DFT results

Bi2Ca6ON (space group Fm-3m)
functional: r2SCAN meta-GGA
elastic stiffness constant C11: 97.9 GPa
elastic stiffness constant C12: 36.1 GPa
elastic stiffness constant C44: 49.4 GPa

AgNi2Sc8 (space group C2/m)
functional: r2SCAN meta-GGA
average volume per atom: 21.0 Å³/atom

K3NaOsO6 (space group R-3c)
functional: r2SCAN + spin-orbit coupling
spin splitting of the valence band: 0.00 meV
valence-band spin-splitting coefficient α: 0.00 eV Å
conduction-band spin splitting Δc: 0.00 meV
conduction-band spin-splitting constant α: 0.00 eV Å

NH4VO(PO4)·H2O (space group P21)
functional: r2SCAN+U+rVV10
me* along b: 18 m₀
electron effective mass in a direction tilted 3 degrees from the a axis: 28 m₀